Crystal  Space group  Functional  Result
IrRhZnIn  P4̄3m  r²SCAN  calculated density 13.16 g/cm3; average nearest-neighbor distance 2.642 angstrom; unit-cell edge length a 6.213 angstrom; mean separation ⟨d⟩ between indium and its 8 closest neighbors 2.740 angstrom
LaY3Zn3Ga  R3m  r²SCAN  calculated density 5.883 g/cm3; average nearest-neighbor distance 3.094 angstrom; unit-cell edge length a 5.106 angstrom; lattice parameter c 25.19 angstrom; mean separation ⟨d⟩ between lanthanum and its 8 closest neighbors 3.152 angstrom; mean separation ⟨d⟩ between yttrium and its 8 closest neighbors 3.128 angstrom